PBEsol run on Rb2NaTeH (P4/mmm) finished: elastic Debye temperature θD = 181.7 K
LDA run on Rh4PtAl5 (P4/mmm) finished: computed band-gap energy = 0.00 eV